Computed values

Task: estimate the r2SCAN result for La4BiAs2Te (space group P2/m).
Answer: cell volume per atom 32.4 Å³ per atom

Task: estimate the LDA result for SrLaO4 (space group C2/m) (C2/m order with 54% unlike pairs) (remark: doubtful: it includes the strain energy of another functional's geometry).
Answer: ΔE relative to the Cm configuration -12.04 meV per atom

Task: estimate the PET-OMat-S (machine-learned potential) result for Pt3Au2Ga2 (space group R-3m, rhombohedral) (remark: without LO-TO splitting).
Answer: highest-frequency Γ mode without LO–TO splitting 206 1/cm

Task: estimate the r2SCAN result for HfSnS2Te2 (space group Imma, orthorhombic) (+2.4% (001) biaxial strain, out-of-plane dimension fixed).
Answer: near-Fermi-level density of states (DOS, window half-width ≈ 0.4 eV) 0.282 states/eV per atom, energy difference ΔE with respect to the unstrained lattice 6.903 meV per atom and avg. in-plane stress (+ = tension) 1.613 GPa

Task: estimate the PBEsol result for Sr2Cu3O5 (space group Cmmm, orthorhombic) (-1.6% strain applied along the [100] axis).
Answer: near-Fermi-level density of states (DOS, window half-width ≈ 0.2 eV) 0.309 states/eV per atom, energy difference ΔE with respect to the unstrained lattice 2.099 meV per atom and longitudinal stress in uniaxial tension (+) or compression (−) -3.182 GPa

Task: estimate the PET-MAD-S 1.6 (machine-learned potential) result for Ti3W2Rh (space group I4/mmm, tetragonal) (ordered, space group I4/mmm, 56% unlike pairs).
Answer: cell volume per atom 15.5 Å³ per atom

Task: estimate the PBEsol+DMFT result for D022 VPt3 ((100) biaxial strain, ε = -1.5%).
Answer: highest long-lived on-site d-electron moment in the paramagnetic (PM) phase 0.619 Bohr magnetons, largest instantaneous d-electron local moment 1.958 Bohr magnetons and m*/m_band 1.360

Q: What does r2SCAN+rVV10 give for GeBiSbTe4 (space group Cm, monoclinic) ((100) biaxial strain, ε = -1.2%)?
A: The energy difference ΔE with respect to the unstrained lattice is 2.410 meV per atom and the avg. in-plane stress (+ = tension) is -0.974 GPa.

Task: estimate the HSE06 result for Mg4ZnGa (space group P4/mmm, tetragonal).
Answer: near-Fermi-level density of states (DOS, window half-width ≈ 0.2 eV) 0.361 states/eV per atom

Q: What does r2SCAN give for Cs2MnF2Br4 (space group I4/mmm, tetragonal)?
A: The formation energy per atom is -2.00 eV/atom.

Task: estimate the MS1 result for Sn2Zn5S7 (space group R3m, rhombohedral) (remark: doubtful: it includes the strain energy of another functional's geometry).
Answer: formation energy per atom -0.58 eV/atom

Task: estimate the SevenNet-l3i5 (machine-learned potential) result for LuNi2 (space group Fd-3m, cubic) (cell parameters taken from ScNi2) (remark: without LO-TO splitting).
Answer: highest-frequency Γ mode without LO–TO splitting 341 1/cm